MACE-MPA-0 (machine-learned potential) run on TiHfTaGe6 in P2, at 4.5 GPa (remark: without LO-TO splitting) finished: top zone-centre optical mode = 295 cm^-1
DFT-PBEsol run on SnPbSi2O8 in P2/m finished: electron effective mass = 0.23 mₑ
DFT (LDA) run on FrLuO2 in P63/mmc finished: average volume per atom = 17.5 Å³/atom
DFT-HSE06 run on Ni5Cu in P4/mmm finished: DOS within ~0.2 eV of EF = 0.410 states/eV per atom, spin polarisation in the vicinity of the Fermi level = -50.14 %, maximum local spin moment = 1.066 μB
DFT-PBEsol run on TiAuIn in F-43m finished: electron effective mass = 0.56 mₑ
HISS run on Nb2PtAl3 in Cmmm, +2% biaxial strain in the (001) plane finished: lowest Γ-point phonon frequency excluding acoustic modes (imaginary reported as negative) = 52.85 cm^-1
WC run on Na3Nb2BiO9 in P-3m1 finished: calculated band gap = 1.90 eV
rVV10 run on HfZr3S3Se5 in P3m1 (remark: without LO-TO splitting) finished: top zone-centre optical mode = 306 cm^-1